Calculations on GaInAl4N2As4 (space group #8) with DFT-r2SCAN (remark: doubtful: the cell and its end members may not have kept one structure) yield a mixing enthalpy with respect to Cm In5GaN2As4 and Cm Al5GaN2As4 of 27.13 meV/atom.